DFT results

crystal, case, functional, new silicon–hydrogen bond length in the product [Å]
H-terminated Si(111) with one H per top-layer Si atom, "etch step (*Si)SiH(OH)2 → *SiH + Si(OH)2(g) (Si(OH)2 leaving), cell area 1.15 nm²", r²SCAN+rVV10, 1.50